Simulation summary

Calculations on gaseous SnCl(NMe2) (name: chloro(dimethylamido)tin) with ωB97M-V without VV10//ωB97X-D3(BJ) yield a dipole moment of 3.12 D.
Calculations on a C atom (bonded to 3 H and C) of intact adsorbed butanal on Mo(110)-(2×1) with 0.5 ML of O in threefold hollow sites (coverage 0.89 per nm²) with PBEsol ΔSCF on r²SCAN+rVV10 geometries (remark: its lab check passed, but had no case like this; the hole is probably overscreened in this small cell) yield a core-level C 1s binding energy (from the Fermi level, calibrated to one measured line) of 284.66 eV.
Calculations on the reaction SiH2Cl* → SiH2* + Cl* (decomposition of an adsorbed fragment; the group's Cl moves to a surface Si atom that is three or more bonds from its site, and its Si atom bonds to a surface Ge atom that is two bonds from its site) at the two atoms of one dimer (Si-SiH2Cl and Si-Cl) on otherwise clean Si0.5Ge0.5(001)-2×1, strained to the lattice of Si (−2.0%) (2.36 nm² cell) with r²SCAN+rVV10 (remark: not checked against measurements; one random arrangement of the alloy; the reference surface relaxed to a lower form) yield a reaction energy (to the product, at the best site found) of -0.55 eV.
With r²SCAN-D4//ωB97X-D3(BJ), we obtain for the gas-phase ion-pair formation e⁻ + GeCl3(OtBu) → GeCl3⁻ + OtBu⁺ (rearranged) + e⁻ (remark: not checked against measurements) a thermochemical threshold energy at 0 K of 5.64 eV.
Calculations on intact Zn–O bond near the amorphous HfO₂/amorphous InGaZnO₄ interface (0.4 Å into the amorphous HfO2 from interface 1, total charge 0, reaction: Zn-O + H2O → Zn-OH + H-O) with r²SCAN+rVV10 (remark: one path at one site in one model; not checked against measurements) yield an energy of the initial state relative to the neutral site alone and H2O in the gas of -0.87 eV, an energy of the transition state relative to the neutral site alone and H2O in the gas of 0.48 eV and an energy of the final state relative to the neutral site alone and H2O in the gas of -1.01 eV.
Calculations on an O atom (bonded to 2 Ga and 1 Zn; 2.63 Å from the defect) at an O vacancy (charge +2; the missing O was bonded to 2 In, 1 Ga and 1 Zn; nearest metals In at 2.1 Å, Ga at 2.2 Å, Zn at 2.5 Å, Zn at 3.6 Å and In at 3.6 Å) in a-InGaZnO (In:Ga:Zn = 1:3:2) with r2SCAN (remark: not checked against measurements; a learned potential made the glass; without the cell's charged background, about 0.2 eV higher per unit of positive charge; with the core hole its sign may differ) yield an initial-state O 1s binding-energy shift (relative to its element's mean in the defect-free film) of 0.10 eV and an initial-state O 1s binding-energy shift (relative to the same atom without the defect) of 0.42 eV.
With rev-vdW-DF2 on r²SCAN+rVV10 geometries, we obtain for the reaction Si-C + H2 → Si-H + H-C of one molecule with one Si-C bond in Si₃₆N₂₂C₂₈H₅₄ model of a-SiCN:H at 39 at% H (at one 1.92 Å bond picked for a low transition state, with the attacked Si bonded to 2 N and 2 C, and the leaving C to 1 H and 3 Si at angles of 93°, 102° and 146° to the bond) (remark: not checked against measurements; the glass is a bond-switching model) an energy of the molecule beside the bond before it reacts (relative to the free gas and the empty glass) of -0.13 eV.
Calculations on Rh(cyclo[C(CHCH₃)CHCHCHCH])(ads) on rhodium (111) with RPBE//rev-vdW-DF2 (remark: the same calculation in rev-vdW-DF2 missed its lab check) yield a formation energy (against Rh(s), CH4(g) and H2(g)) of 8.73 eV.